tetragonal Sr2MnPt4Ga3 (space group P-4m2); DFT-r2SCAN; absolute local spin moment on Mn including SOC 4.01 Bohr magnetons
Ag3BiSe3 (space group R3c); r2SCAN+rVV10; VBM-referenced center of mass of the occupied Se 4p partial DOS -3.37 eV
triclinic C16H30N4O2S2 (space group P-1); r2SCAN+rVV10; avg. Bader charge (C) 0.35 e; avg. Bader charge (H) 0.06 e; avg. Bader charge (O) -1.26 e; avg. Bader charge (N) -1.28 e; avg. Bader charge (S) 0.03 e
Zr(HPO4)2·H2O (space group P21/c); r2SCAN+rVV10 shifted to the HSE06 gap; n∞ 1.63; high-frequency relative permittivity 2.67; refractive index at 589 nm 1.65; static electronic birefringence 0.027; birefringence at 589 nm 0.029; reciprocal dispersive power 58